First-principles data

Formula, Case, Theory, Remark, Result
a Si vacancy near the interface of SiO2 on 4H-SiC(1-100), "1.1 Å into the 4H-SiC from interface 2, at a site bonded to 3 C + 1 O", HISS, one site in one model; the defect moves or rebonds away from this site; includes a wider rearrangement of the stack; its rebonding leaves an atom further out short of a bond; a broken-symmetry spin state; the same calculation in HSE06 missed its lab check, "disproportionation energy U_eff for 2 D^q → D^(q+1) + D^(q−1), q = 0 0.56 eV; disproportionation energy U_eff for 2 D^q → D^(q+1) + D^(q−1), q = -1 0.06 eV"
interstitial H atom near the interface of a HfO2 layer on Si(001), "d = 7.9 Å into Si, interface 2, lower Si (001)/HfO2, q = +1: bonded to 2 Si, q = -1: bonded to 1 Si", r2SCAN, one site in one model; its depth differs with its charge; the same calculation in HSE06 missed its lab check, "disproportionation energy U_eff for 2 D^q → D^(q+1) + D^(q−1), q = 0 0.04 eV"
H interstitial near the amorphous HfO2/amorphous Al2O3 interface, "within amorphous Al2O3, 1.1 Å off interface 1, attached to 1 O in charge state q = +1, to 1 Al and 1 Hf in charge state q = -1", TASK, one site in one model; its depth differs with its charge; the same calculation in HSE06 missed its lab check, "disproportionation energy U_eff for 2 D^q → D^(q+1) + D^(q−1), q = 0 -3.79 eV"
interstitial H at the interfaces of Si3N4 on both polar surfaces of GaN, "z = 2.7 Å into the a-Si3N4 from interface 1, GaN Ga face (0001) against amorphous Si3N4, coordination 1 N (q = +2) and 1 Si (q = -1)", HSE06, "one site in one model; the defect moves or rebonds away from this site; the H stays a proton, with its electrons on the stack's own atoms; its depth differs with its charge; this method missed its lab check", "disproportionation energy U_eff for 2 D^q → D^(q+1) + D^(q−1), q = 0 -0.68 eV"
Fe_Ga defect near the interface between amorphous Al2O3 and the amorphous InGa3Zn2O8 beneath it, "within a-InGa3Zn2O8, 0.4 Å beyond interface 1, first shell of 4 O", HISS, one site in one model; includes a wider rearrangement of the stack; not converged with the cell's size; an unsure charge correction, "disproportionation energy U_eff for 2 D^q → D^(q+1) + D^(q−1), q = +2 0.27 eV; disproportionation energy U_eff for 2 D^q → D^(q+1) + D^(q−1), q = +1 1.06 eV; disproportionation energy U_eff for 2 D^q → D^(q+1) + D^(q−1), q = 0 1.18 eV"
V_Ga near the HfO2/GaN(0001) interface, "0.9 Å into GaN from interface 1, Ga-face GaN (0001) / HfO2, mixed 3 N, 1 O coordination", HISS, one site in one model; the defect moves or rebonds away from this site; includes a wider rearrangement of the stack; not converged with the cell's size; the same calculation in HSE06 missed its lab check, "disproportionation energy U_eff for 2 D^q → D^(q+1) + D^(q−1), q = +3 1.02 eV; disproportionation energy U_eff for 2 D^q → D^(q+1) + D^(q−1), q = +2 -0.56 eV; disproportionation energy U_eff for 2 D^q → D^(q+1) + D^(q−1), q = +1 1.38 eV; disproportionation energy U_eff for 2 D^q → D^(q+1) + D^(q−1), q = 0 -1.45 eV"
near-interfacial oxygen vacancy in the Al2O3/Si(001) system, "5.3 Å from the lower Si(001) interface (interface 2) into the amorphous Al2O3, bonded to 3 Al atoms", HSE06, one site in one model; includes a wider rearrangement of the stack; not converged with the cell's size; a lower structure may be missing; this method missed its lab check, "disproportionation energy U_eff for 2 D^q → D^(q+1) + D^(q−1), q = +1 -1.00 eV"
vacant O site near the interface of orthorhombic-phase Hf0.5Zr0.5O2(100) on amorphous Al2O3, "within a-Al2O3, 3.9 Å beyond interface 2, first shell of 3 Al", HISS, one site in one model; a nearby site is lower; a lower state of another sort isn't counted; includes a wider rearrangement of the stack; not converged with the cell's size; a lower structure may be missing; the same calculation in HSE06 missed its lab check, "disproportionation energy U_eff for 2 D^q → D^(q+1) + D^(q−1), q = +1 -1.72 eV"